MoSTe, two-dimensional crystal
functional: r2SCAN
remark: doubtful
ionization energy: 5.5 eV

La2YAlO6 [P4/mmm]
functional: HSE06
calculated smallest direct gap: 3.301 eV

Ag2PdSn [Pm], +2% biaxial strain in the (001) plane, other dimensions held
functional: SevenNet-l3i5 (machine-learned potential)
energy relative to the unstrained cell: 8.500 meV/atom
mean in-plane stress, positive in tension: 3.473 GPa

ScLuO3 [P3m1]
functional: PBEsol
hole mass (harmonic mean over directions): 0.774 m_e
shear modulus (Hill average): 39.69 GPa
Young's modulus (Hill average): 110.5 GPa
elastic constant C11: 288.2 GPa
elastic constant C12: 170.8 GPa